First-principles data

* cubic AlAs, (110) surface plane, 10.0 Å film: DFT-HSE06 electron affinity 4.42 eV [expt.: AlAs (zincblende, F-43m): electron affinity 3.5 eV (298 K)]
* Mg4S2SeTe [P3m1], (11-20) surface, 6.3 Å film: DFT-PBE (remark: doubtful: it includes the strain energy of another functional's geometry) surface energy 0.44 J/m²
* In [Im-3m], (110) surface, 5.4 Å film: DFT-PBE density of states within about 0.2 eV of the Fermi level 0.651 states/eV per atom
* Ag4I3Br [Pm-3m, No. 221]: WC (remark: doubtful: it includes the strain energy of another functional's geometry) energy of mixing from AgBr and AgI in the Fm-3m structure 4.822 meV/atom
* Hg2STe [R3m, No. 160], (11-20) surface plane, 8.8 Å film: DFT-PBEsol surface energy 0.11 J/m²
* HfNbCN [P4/mmm, No. 123], point defect P_C, 25% P: BLYP density of states within about 0.4 eV of the Fermi level 0.299 states/eV per atom
* Al3InO6 [Pc, No. 7]: DFT-PBE mean electron effective mass 0.33 electron masses
* TiMoC [P3m1, No. 156], (11-20) surface plane, 7.5 Å film: DFT-PBEsol surface energy 3.30 J/m²
* Co2HfSi2 [I4/mmm, No. 139], point defect Ru_Co, 1 in 10: DFT-PBEsol lattice constant a 3.722 Å, lattice constant c 9.518 Å, mean distance from the doped site to its 4 nearest neighbours 2.287 Å, change in volume per atom 1.780 %
* B2NP [P3m1, No. 156], (11-20) surface plane, 7.2 Å film: DFT-PBE surface energy -0.06 J/m²
* NbMoSe4 [Cm, No. 8]: PBE+D3(BJ) (remark: doubtful) density of states within about 0.4 eV of the Fermi level 0.479 states/eV per atom
* GaAl2PAs2 [P3m1, No. 156], (11-20) surface plane, 5.9 Å film: DFT (LDA) electron affinity 5.16 eV